DFT-PBE predicts that CoCu2Al2 (space group #160) has a magnetization M of 0.19 μ_B/atom.
SevenNet-0 (machine-learned potential) predicts that Ba4HfZrNb2O12 (space group #123) has a lowest zone-centre optic mode frequency (negative when imaginary) of 68.61 cm⁻¹.
DFT-PBEsol gives NaYAsBr (space group #123) (-3% equibiaxial strain in (001), other strain components zero) a ⟨dNN⟩ of 2.774 Å, a d_min(Na–first shell) of 2.774 Å and a longest Na bond length in the first coordination shell of 2.987 Å.
DFT-PBEsol gives Sc2AlBiO6 (space group #146) a cell volume per atom of 11.8 Å³ per atom.